Computed values

We ran DFT-PBEsol on Ni3Cr [Pmmm] (+0.5% biaxial strain in the (001) plane) and found that its volume is 10.5 Å³ per atom.
When Bi2SbTe4 [Imma] is calculated with DFT (LDA), the volume is 33.8 Å³ per atom.
When Zn4CdMgO6 [P3] (-3% biaxial strain in the (0001) plane) is calculated with DFT-r2SCAN, the volume is 12.1 Å³ per atom.
We ran WC on VMn2 [Fd-3m] and found that its volume is 11.5 Å³ per atom.
We ran DFT-PBEsol on Na3SF [Pm-3m] and found that its volume is 17.0 Å³ per atom.
When RuZr4 [R-3m] is calculated with SevenNet-0 (machine-learned potential) (remark: doubtful: it relaxed to a cell whose proportions differ from the given one's by over 8%), the volume is 21.1 Å³ per atom.
We ran EAM (force field) on PtAu2Ni4 [Cmmm] and found that its volume is 13.4 Å³ per atom.
We ran HISS on Mn3SnN [Cmcm] (remark: doubtful: it relaxed to a cell whose proportions differ from the given one's by over 8%) and found that its volume is 16.6 Å³ per atom.